PBEsol run on Bi3SbSe6 (space group P2_1/m, monoclinic) finished: formation energy per atom = -0.32 eV atom⁻¹
HSE06 run on CaPt2 (space group P6_3/mmc, hexagonal), (10-10) slab, 13.9 Å slab (remark: doubtful: it includes the strain energy of another functional's geometry) finished: surface energy per unit area = 1.30 J m⁻²
LDA run on TiVFeCo (space group F-43m, cubic) finished: net magnetic moment μ = 0.44 Bohr magnetons per atom
HISS run on Pd5Ge (space group C2/m, monoclinic), (110) slab, 4.4 Å slab finished: work function Φ = 5.09 eV